Al(N(CH3)2)Cl2 adsorbed on Al-terminated Ni2Al3(10-11) / detailed balance with unit sticking on rev-vdW-DF2 (remark: this method missed its lab check on binding energies) / log10(kd/s⁻¹) for desorption at 200 °C -11.7 / log10(kd/s⁻¹) for desorption at 300 °C -6.5 / log10(kd/s⁻¹) for desorption at 400 °C -2.9